Computed values

- lithium thallium rhodium oxide Li₂TlRhO₄ in P2/m, No. 10: GGA-PBEsol incompressibility 94 GPa
- Hg₃ZnSeTe₃ in Cm, No. 8: Stillinger-Weber (force field) incompressibility 47 GPa